Calculated properties

Calculations on intermetallic RuCoNi2 (space group F-43m) with PET-OMat-S (machine-learned potential) yield an elastic constant C11 of 137.8 GPa, an elastic constant C12 of 208.0 GPa and an elastic constant C44 of 127.8 GPa.
With PET-OMAD-S (machine-learned potential), we obtain for CaSn2AsBi (space group P3m1) an elastic constant C11 of 50.31 GPa, an elastic constant C12 of 62.18 GPa, an elastic constant C13 of 23.24 GPa, an elastic constant C33 of 62.75 GPa and an elastic constant C44 of 12.07 GPa.